When Sr3Al2SnGe in #44 is calculated with PBEsol, the Debye temperature from elastic constants is 282.5 K.

When Ta2Ru5As in #55 is calculated with PBEsol, the Debye temperature from elastic constants is 429.6 K.

We ran PBEsol on Ag2GeS2Se in #36 and found that its Debye temperature from elastic constants is 207.0 K.

When CaAg3Ga3 in P21/m is calculated with PBEsol, the Debye temperature from elastic constants is 232.1 K.

We ran PET-OMat-S (machine-learned potential) on Ta3Fe7CoSn in #160 and found that its Debye temperature from elastic constants is 344.1 K.

When V3C in #62 is calculated with PBEsol, the Debye temperature from elastic constants is 566.4 K.

When Cs3H2F in #139 is calculated with PBEsol, the Debye temperature from elastic constants is 157.3 K.

We ran SevenNet-0 (machine-learned potential) on Zr3MoZn2 in #65 and found that its Debye temperature from elastic constants is 186.9 K.